First-principles data

## RbCuF6 in R-3m, rhombohedral, constrained to the RbAgF6 lattice
DFT (PBEsol) results
remark: doubtful
hole mass (harmonic mean over directions): 4.883 m_e

## ordered Cs0.5Rb0.5NaCdO2 in C2, monoclinic, biaxial ε_∥ = +1.2%, (001) plane
DFT (r2SCAN) results
mean electron mass: 0.34 electron masses

## NbPt2Al3 in P4/mmm
DFT (PBEsol) results
density of states within about 0.2 eV of the Fermi level: 0.429 states/eV per atom
shear modulus (Hill average): 57.04 GPa
Young's modulus (Hill average): 155.0 GPa
elastic constant C11: 238.3 GPa
elastic constant C12: 152.6 GPa
elastic constant C13: 157.5 GPa

## In5GaAlSb7 in R3m, rhombohedral
PET-MAD-S 1.6 (machine-learned potential) results
elastic constant C44: 38.92 GPa
Poisson's ratio (Hill average): 0.298
longitudinal speed of sound in a polycrystal: 3.577 km/s
transverse speed of sound in a polycrystal: 1.920 km/s
elastic Debye temperature: 213.5 K

## KCdCrBr6 in P312, trigonal, biaxial ε_∥ = +0.5%, (0001) plane
DFT (LDA) results
net moment: 0.33 μB per atom

## ordered Sr2.5Ca0.5Mg2 in P4/mmm, tetragonal
OFR2 results
remark: doubtful: it includes the strain energy of another functional's geometry
energy of formation: -0.04 eV per atom

## Pt3Au in Cmmm
r2SCAN-L results
volume: 16.2 Å³ per atom

## LuSiO in R-3m, rhombohedral
hybrid DFT (HSE06) results
volume: 16.4 Å³ per atom

## C24H20ClNO2Te2 in P-1
r2SCAN+D3(BJ) results
remark: doubtful
hole mass (harmonic mean over directions): 4.875 m_e

## Cu6Fe2SnS8 in P-4m2, -1.5% biaxial strain in the (001) plane
PBEsol+DMFT results
remark: not the ground state
largest lasting moment of a d shell in the paramagnet: 2.769 μB
largest instantaneous moment of a d shell: 2.960 μB

## YTaN2O in P4mm, tetragonal
BEEF-vdW results
energy of formation: -1.84 eV per atom

## C8H6As2O2Te4 in P-1, triclinic, 1.5 GPa
HSE03 results
computed band gap: 0.00 eV

## Ce3FeIn in Pm-3m, cubic
PET-OMat-S (machine-learned potential) results
longitudinal speed of sound in a polycrystal: 3.319 km/s
transverse speed of sound in a polycrystal: 1.595 km/s
elastic Debye temperature: 179.4 K

## ordered Rb1.5KLi0.5Sb in R-3m, rhombohedral
DFT (PBEsol) results
volume: 38.6 Å³ per atom

## LaTiPt2Ge2 in P-3m1
SevenNet-l3i5 (machine-learned potential) results
elastic constant C44: 19.93 GPa
Poisson's ratio (Hill average): 0.400
longitudinal speed of sound in a polycrystal: 3.817 km/s
transverse speed of sound in a polycrystal: 1.560 km/s
elastic Debye temperature: 195.4 K

## LiCa2AgCl6 in R3, rhombohedral, 1 GPa
LAK results
onset of strong absorption (10 per μm): 5.846 eV
reflectance at 589 nm: 7.839 %
refractive index at 589 nm: 1.778
extinction coefficient at 589 nm: 0.000
refractive index at 193 nm: 2.136
extinction coefficient at 193 nm: 0.334

## ordered Si0.5Ge0.5 in P3m1, trigonal
DFT (PBEsol) results
mean electron mass: 0.27 electron masses

## TiIr7 in Fm-3m
PET-OMat-S (machine-learned potential) results
lowest optical phonon at the zone centre (negative if imaginary): 96.57 cm⁻¹

## Ba5Mg6 in P-6m2, hexagonal
PET-OMat-S (machine-learned potential) results
shear modulus (Hill average): 5.89 GPa
Young's modulus (Hill average): 15.67 GPa
elastic constant C11: 22.99 GPa
elastic constant C12: 11.76 GPa
elastic constant C13: 9.17 GPa
elastic constant C33: 32.61 GPa

## CI3F3Ge in C2/m, monoclinic
HSEsol results
computed band gap: 3.26 eV

## MnRhCoAl in F-43m, cubic
SevenNet-0 (machine-learned potential) results
longitudinal speed of sound in a polycrystal: 5.937 km/s
transverse speed of sound in a polycrystal: 2.601 km/s
elastic Debye temperature: 372.2 K

## C3H5NTe2 in P-1, at 4 GPa
DFT (r2SCAN) results
mean electron mass: 1.04 electron masses

## chromium(II) oxide in P42/mmc, tetragonal, biaxial ε_∥ = -1.6%, (001) plane
DFT (PBEsol) results
mean electron mass: 0.54 electron masses

## Li3MgGa4 in P-4m2
PET-OMAD-S (machine-learned potential) results
remark: without LO-TO splitting
top optical phonon: 348 cm⁻¹

## Sr2MgGa2As4 in C2/m
DFT (PBEsol) results
volume: 23.3 Å³ per atom

## TaMnNi2 in P4/mmm
DFT (LDA) results
density of states within about 0.2 eV of the Fermi level: 0.612 states/eV per atom
mean Fermi velocity: 3.326 10⁵ m/s
spin polarisation near the Fermi level: -46.00 %
largest spin moment on one atom: 1.685 μB

## Co7GeSi6 in P4/mmm, tetragonal
DFT (PBEsol) results
density of states within about 0.4 eV of the Fermi level: 0.651 states/eV per atom
spin polarisation near the Fermi level: -25.03 %
largest spin moment on one atom: 0.522 μB

## Ca3HgO in Pm-3m, on the lattice of Ca3ZnO
r2SCAN+rVV10 results
density of states within about 0.2 eV of the Fermi level: 0.535 states/eV per atom

## In2SnF4 in I4/mmm, on the lattice of In2PbF4
r2SCAN+rVV10 results
median energy of the optical transitions: 3.794 eV

## SrCr2O5 in P21/m, monoclinic
DFT (r2SCAN) results
computed band gap: 0.72 eV

## Nb5B6 in Cmmm, orthorhombic, biaxial ε_∥ = -2.4%, (100) plane
LAK results
density of states within about 0.4 eV of the Fermi level: 0.241 states/eV per atom

## HfNbS4 in P-3m1, trigonal, uniaxial ε_[1-100] = +2.4%, ε_⊥ = 0
r2SCAN+rVV10 results
computed band gap: 0.00 eV